DFT results

Sn$_3$WSe$_8$ (space group P$\bar{3}$m1) | LDA+SOC (remark: doubtful: it includes the strain energy of another functional's geometry) | mixing energy relative to SnSe$_2$ and WSe$_2$ in the P$\bar{3}$m1 structure: 42.82 meV atom⁻¹